{"compound": "CsCl-type FeCo", "method": "RPA@PBEsol", "remark": "doubtful: it includes the strain energy of another functional's geometry", "enthalpy of formation [eV/atom]": -0.1}
{"compound": "CmPd3", "space_group": "Pm-3m", "system": "+1.5% strain applied along the [110] axis", "method": "r²SCAN", "calculated E_gap [eV]": 0.0}
{"compound": "Cu3Co2Ta3", "space_group": "P-62m", "method": "MS1", "calculated E_gap [eV]": 0.0}
{"compound": "IrRhSi2", "space_group": "P21/m", "system": "+1% biaxial strain in the (010) plane", "method": "GGA-PBEsol", "average volume per atom [Å³/atom]": 14}